DFT results

formula & symmetry & case & functional & remark & result \\
\hline
Hg$_2$PoTe & P4/mmm & +3% uniaxial strain along [110], other dimensions held & DFT-PBEsol & doubtful & energy relative to the unstrained cell 7.693 meV/atom \\
CaSeO$_3$ & P2$_1$/c & +1.5% biaxial strain in the (010) plane, other dimensions held & DFT-r2SCAN & - & energy relative to the unstrained cell 2.118 meV/atom; mean in-plane stress, positive in tension 1.933 GPa \\
Ag$_{12}$CuIn$_3$ & P4/mmm & +2.4% uniaxial strain along [110] & DFT-r2SCAN & doubtful & energy relative to the unstrained cell 2.978 meV/atom \\
UCuP$_2$ & I4/mmm & +3% biaxial strain in the (001) plane & DFT-HSE06 & doubtful & energy relative to the unstrained cell 17.23 meV/atom; mean in-plane stress, positive in tension 5.220 GPa \\
ZnAl$_2$O$_4$ spinel & - & +2.4% biaxial strain in the (111) plane & rigid-ion Morse (force field) & - & energy relative to the unstrained cell 14.09 meV/atom; mean in-plane stress, positive in tension 9.789 GPa \\
Zr$_2$TiPd$_2$Ni$_2$As$_4$ & Pm & +3% biaxial strain in the (001) plane, other dimensions held & DFT-PBEsol & - & energy relative to the unstrained cell 26.72 meV/atom; mean in-plane stress, positive in tension 8.254 GPa \\
Cu3AuSn6 & R-3m & -3% uniaxial strain along [0001], other dimensions held & PET-MAD-S 1.6 (machine-learned potential) & - & energy relative to the unstrained cell 7.220 meV/atom; uniaxial stress, positive in tension -3.614 GPa \\
Ga6N2P3As & P3m1 & +4.5% shear strain between [1-100] and [0001] & PET-OMAD-S (machine-learned potential) & - & energy relative to the unstrained cell 4.630 meV/atom; shear stress 1.820 GPa \\
AuCoO$_2$ & P6$_3$/mmc & -0.75% uniaxial strain along [0001] & r2SCAN+rVV10 & - & energy relative to the unstrained cell 0.736 meV/atom; uniaxial stress, positive in tension -2.920 GPa \\
TiOsFeAl & F$\bar{4}$3m & +2.4% biaxial strain in the (001) plane & MACE-MPA-0 (machine-learned potential) & - & energy relative to the unstrained cell 19.25 meV/atom; mean in-plane stress, positive in tension 8.989 GPa \\
ordered Zn$_{0.75}$Hg$_{0.25}$S$_{0.75}$Te$_{0.125}$Se$_{0.125}$ & Imm2 & +0.8% biaxial strain in the (001) plane & Stillinger-Weber (force field) & - & energy relative to the unstrained cell 0.910 meV/atom; mean in-plane stress, positive in tension 0.793 GPa \\
Ta2Ni3 & P4/nmm & +1% biaxial strain in the (001) plane & SevenNet-l3i5 (machine-learned potential) & - & energy relative to the unstrained cell 1.606 meV/atom; mean in-plane stress, positive in tension 1.878 GPa \\